First-principles data

compound  case  functional  remark  result
pristine TiN (100) facet  Si atom (bonded to 2 F, and to N of the surface) of intact adsorbed SiF2, coverage 0.86 per nm²  RPBE ΔSCF on r2SCAN+rVV10 geometries  not checked against measurements  core-level Si 2p3/2 binding-energy shift (relative to Si bonded to 2 F in gaseous SiF2, after adding the adsorbate-free surface's work function) -6.07 eV
fluorinated monoclinic HfO2(001), with 7.6 bridging F per nm²  Si atom (bonded to 3 C and Cl) of intact adsorbed SiMe3Cl, coverage 0.95 per nm²  PBEsol ΔSCF on r2SCAN+rVV10 geometries  not checked against measurements; one of several forms of this termination; the surface is metastable, as it has a lower form; at best metastable, as a reacted form is lower  core-level Si 2p3/2 binding-energy shift (relative to Si bonded to 3 C and Cl in gaseous SiMe3Cl) 0.17 eV